DFT results

[r²SCAN] H_i in low-density a-InGaZnO4 (ρ = 5.53 g/cm³), realization no. 5 of the 168-atom cell, electron chemical potential at the CBM, atomic reference ½H2 (remark: a learned potential made the glass; the activation energy is too high, to judge by measurements): E_f + Em (lowest formation energy, long-range migration barrier), q = +1 = 0.01 eV
[HSE] interstitial H in non-crystalline In-Si oxide of metal ratio In:Si = 14:1, realization no. 5 of the 152-atom cell, electron chemical potential at the CBM, atomic reference ½H2 (remark: a learned potential made the glass; the activation energy is too high, to judge by measurements on In-Ga-Zn oxides): E_f + Em (lowest formation energy, long-range migration barrier), q = +1 = -0.32 eV